First-principles data

With r2SCAN+rVV10, we obtain for a Fr₃RbPt₂BiSb₃(001) slab (Pm, monoclinic) a surface energy σ of 0.2 J m-2.